Compound	Space group	Case	Method	Remark	Result
CoRu3Ca2B4	No. 115	Cu_{Ru} defect (site 3 of 3), substituted fraction x = 1/12	OFR2	-	DOS near EF (about ±0.4 eV) 0.428 states/eV per atom
SnMn2ZnO6	No. 146	-	DFT-r2SCAN	-	largest local magnetic moment (spin contribution) 4.075 Bohr magnetons
CuNi2Fe3	No. 5	-	HSEsol	-	DOS near EF (about ±0.4 eV) 0.339 states/eV per atom; near-EF spin polarization -38.24 %; largest local magnetic moment (spin contribution) 3.251 Bohr magnetons
La2AsSe	No. 59	Sb_{As} defect, substituted fraction x = 1/8	DFT-PBEsol	-	substitutional energy 0.90 eV
Ni4Y2GeAs3	No. 115	neutral Ni_{As} defect (4-fold site), supercell size: 30 atoms	DFT-r2SCAN	-	DOS near EF (about ±0.4 eV) 0.523 states/eV per atom
V4InC2Sb	P-6m2	Hg substituting for In, 1 in 4	DFT-r2SCAN	-	length of lattice vector a 3.115 Å; cell parameter along the c axis 12.81 Å; mean dopant-site bond length (CN = 12) 3.024 Å; volume change per atom -0.151 %
CuIrS2	R-3m	-	DFT-HSE06	doubtful: it includes the strain energy of another functional's geometry	formation energy -0.49 eV per atom
IrCr	No. 51	(100) slab, film thickness 8.3 Å	DFT-r2SCAN	-	DOS near EF (about ±0.2 eV) 0.907 states/eV per atom
GaCr3Mg2S8	No. 166	neutral Cr_{Mg} defect, supercell size: 28 atoms	DFT-r2SCAN	not the ground state	M_tot per cell 22 Bohr magnetons; largest local magnetic moment (spin contribution) 3.445 Bohr magnetons
ZnSr4	No. 139	-	DFT-r2SCAN	-	cell volume per atom 44.7 Å³ per atom
AlNiFeTi	No. 216	neutral Fe_{Ti} defect, supercell size: 32 atoms	DFT-PBEsol	-	DOS near EF (about ±0.4 eV) 0.721 states/eV per atom; near-EF spin polarization 3.92 %; M_tot per cell 7.451 Bohr magnetons; largest local magnetic moment (spin contribution) 2.558 Bohr magnetons
Sn4AuPd15	No. 123	-	mBEEF	-	DOS near EF (about ±0.4 eV) 0.644 states/eV per atom
TlKO	No. 12	(010) slab, film thickness 3.6 Å	DFT-r2SCAN	-	specific surface energy 0.35 J m-2
Mo5Nb2TaC8	No. 6	-	DFT-PBEsol	-	cell volume per atom 10.6 Å³ per atom
PdCoY4	No. 15	(110) slab, film thickness 12.7 Å	DFT-HSE06	-	DOS near EF (about ±0.2 eV) 0.831 states/eV per atom
ScAg4	I4/m	-	DFT-PBEsol	-	theoretical electronic band gap 0.00 eV
Ni5Ge	-	(100) film, about 11 Å thick	HISS	-	DOS near EF (about ±0.2 eV) 0.223 states/eV per atom; near-EF spin polarization -10.96 %; largest local magnetic moment (spin contribution) 0.898 Bohr magnetons
Co2CuSrF8	No. 65	(010) slab, film thickness 7.2 Å	PBEsol+DMFT	-	theoretical electronic band gap 5.34 eV
Ga4ZnBa2Ge3	No. 115	neutral Vac_{Ba} defect, supercell size: 30 atoms	DFT-HSE06	-	DOS near EF (about ±0.4 eV) 0.270 states/eV per atom
Pd4CeCa3	No. 123	-	SOGGA11	-	largest local magnetic moment (spin contribution) 0.218 Bohr magnetons
WMo3S2Se6	Pm	neutral Se-on-S antisite (next to 2 Mo and 1 W), 24-atom cell, from the pure elements	DFT-HSE06	doubtful: it includes the strain energy of another functional's geometry	E_form 0.29 eV
MoRu2Si	P4/mmm	-	DFT-PBEsol	without LO-TO splitting	highest phonon wavenumber at q = 0 (without LO–TO splitting) 356 cm⁻¹
CdGa2HfO6	P-3m1	(11-20) surface, 5.1 Å film	DFT-PBEsol	-	specific surface energy 0.97 J m-2
PdTiZr	No. 129	-	BEEF-vdW	-	cell volume per atom 18.3 Å³ per atom
ZnPd4Sc2Y	No. 166	Lu_{Y} defect, substituted fraction x = 1/4	DFT-r2SCAN	-	substitutional energy -0.11 eV
AlTlCu2Se4	No. 121	Mn_{Cu} defect, substituted fraction x = 1/8	DFT (LDA)	doubtful: the moment doesn't fit the electron count, so bands are partly filled on this k-mesh	M_tot per cell 4.594 Bohr magnetons; largest local magnetic moment (spin contribution) 4.418 Bohr magnetons
Sn3InRh4La2	No. 115	-	DFT-PBEsol	-	DOS near EF (about ±0.4 eV) 0.704 states/eV per atom
Zr3NbC4	Cmmm	B substituting for C (next to 2 Nb and 4 Zr), 4.17% B	DFT-PBEsol	-	DOS near EF (about ±0.4 eV) 0.234 states/eV per atom
BiAlS2	No. 12	Pb_{Al} defect, substituted fraction x = 1/8	DFT (LDA)	doubtful	substitutional energy 3.35 eV
ordered ZrTiGe0.5Si0.5	No. 99	neutral Ti_{Zr} defect (next to 1 Ge and 4 Si), supercell size: 24 atoms	DFT-HSE06	-	DOS near EF (about ±0.4 eV) 0.639 states/eV per atom
TiMo2Al2	-	(100) film, about 10 Å thick (on the ordered crystal's own axes), with Ge for the outermost Al	HISS	-	DOS near EF (about ±0.2 eV) 0.442 states/eV per atom
GdCrO3	Pnma	(001) surface, 10.5 Å film	DFT-r2SCAN	not the ground state	specific surface energy 1.73 J m-2